DFT results

MACE-MPA-0 (machine-learned potential) gives PtCuAl$_4$ [No. 166] a B$_0$ of 103 GPa.
r2SCAN meta-GGA predicts that NbSi$_4$C$_5$ [No. 119] has a B$_0$ of 215 GPa.
GGA-PBEsol gives TaRh$_2$Ni [No. 123] a B$_0$ of 274 GPa.
GGA-PBEsol gives FeNiCu$_2$ [No. 119] a B$_0$ of 189 GPa.
PET-OMat-S (machine-learned potential) gives AlCoB [No. 129] a B$_0$ of 182 GPa.
PET-MAD-S 1.6 (machine-learned potential) gives MgZn$_2$Se$_3$ [No. 31] a B$_0$ of 56 GPa.
MACE-MPA-0 (machine-learned potential) predicts that Ga5P3As2 [Cm] has a B$_0$ of 77 GPa.
GGA-PBEsol predicts that Sc$_3$Pt$_2$Ga [No. 123] has a B$_0$ of 123 GPa.
GGA-PBEsol gives L12 Cu$_3$Al a B$_0$ of 150 GPa.
SevenNet-l3i5 (machine-learned potential) gives Ti$_3$Ir$_2$PdAl$_3$ [No. 189] a B$_0$ of 163 GPa.
GGA-PBEsol predicts that Au2Ag2Al [I4/mmm] has a B$_0$ of 135 GPa.
SevenNet-0+D3(BJ) (machine-learned potential) gives LuSc$_3$S$_4$F$_4$ [No. 107] a B$_0$ of 126 GPa.